crystal  space group  method  remark  highest-frequency Γ mode without LO–TO splitting [cm⁻¹]
lithium barium aluminum fluoride LiBaAlF6  P312, No. 149  PET-MAD-S 1.6 (machine-learned potential)  without LO-TO splitting  584
AlAsSiS  P3m1  rVV10  without LO-TO splitting  485
intermetallic Sr2MgZn  Fm-3m, No. 225  GGA-PBEsol  without LO-TO splitting  174
Mo4WS5Se5  Cm, No. 8  SevenNet-0+D3(BJ) (machine-learned potential)  without LO-TO splitting  402
Ag7Cu3  P4/mmm  EAM (force field)  without LO-TO splitting  232
intermetallic Nb5V  C2/m, No. 12  GGA-PBEsol  without LO-TO splitting  232
intermetallic GdZnSn2  P4/nmm, No. 129  MACE-MPA-0 (machine-learned potential)  without LO-TO splitting  157
intermetallic Ti4FePd3  P4/mmm, No. 123  GGA-PBEsol  without LO-TO splitting  308
intermetallic CrIrNi  P2_1/m, No. 11  GGA-PBEsol  without LO-TO splitting  296
intermetallic InAuCuBi  P3m1, No. 156  PET-MAD-S 1.6 (machine-learned potential)  without LO-TO splitting  187
intermetallic NbRu2RhAl2  P4mm, No. 99  GGA-PBEsol  without LO-TO splitting  375
In4S3Se3  Pm, No. 6  PET-OMat-S+D3(BJ) (machine-learned potential)  without LO-TO splitting  338
strontium gadolinium oxide Sr2GdO4  Pbam, No. 55  GGA-PBEsol  without LO-TO splitting  485
Hf4C2SbAs  P-6m2  PET-MAD-S 1.6 (machine-learned potential)  without LO-TO splitting  535
In2Ga2N3As  Cm  PET-OMat-S (machine-learned potential)  without LO-TO splitting  521
intermetallic MgAgCu2  I-4m2, No. 119  EAM (force field)  without LO-TO splitting  324